Calculated properties

crystal; case; theory; remark; result
gaseous (CF3)2C=CH2; name: hexafluoroisobutene; ωB97X-D3(BJ); -; "internuclear distance of the C–H bond 1.083 Å; shortest carbon–carbon bond length 1.321 Å; maximum C-C bond length 1.513 Å; internuclear distance of the C–F bond 1.343 Å"
Si vacancy with added 4 H near the interface of SiO2 on the polar faces of 4H-SiC; at a depth of 3.2 Å in 4H-SiC, measured from interface 1 between its Si face (0001) and SiO₂; r2SCAN; "one site in one model; this method missed its lab check"; "carbon-hydrogen bond length, charge state 0 1.091 Å; C-H stretch harmonic vibrational frequency in the 0 charge state 3110 cm^-1; fundamental C-H stretch frequency (anharmonic), charge state 0 2998 cm^-1; harmonic ω(C-D) at charge state 0 2283 cm^-1; ν_anh(C-D), charge 0 2223 cm^-1"
gaseous TMDSO; name: 1,1,3,3-tetramethyldisiloxane; ωB97X-D3(BJ); -; "internuclear distance of the C–H bond 1.102 Å; shortest Si–C bond length 1.860 Å; longest Si–C bond length 1.865 Å; internuclear distance of the Si–H bond 1.494 Å; internuclear distance of the Si–O bond 1.645 Å"
gaseous CH2=C=O⁺; doublet, cation of: ketene; ωB97X-D3(BJ); -; "internuclear distance of the C–H bond 1.088 Å; separation between the carbon atoms 1.384 Å; internuclear distance of the C–O bond 1.121 Å"